Calculated properties

According to PW91, a (001) thin film of Cu₂Sb (ca. 12 Å thick) has a D(E) averaged from about 0.2 eV below to about 0.2 eV above E_F of 0.401 states/eV per atom.
At the DFT-PBEsol level, TaN [P6̄2m] shows a D(E) averaged from about 0.2 eV below to about 0.2 eV above E_F of 0.097 states/eV per atom.
At the DFT-PBE level, C54 TiSi₂(001) surface [Fddd] (8.6 Å slab) shows a D(E) averaged from about 0.2 eV below to about 0.2 eV above E_F of 0.772 states/eV per atom.
According to DFT (LDA), a (311) thin film of Au (≈9 Å thick, Au → Pt substitution at the outermost Au sites) has a D(E) averaged from about 0.2 eV below to about 0.2 eV above E_F of 0.577 states/eV per atom.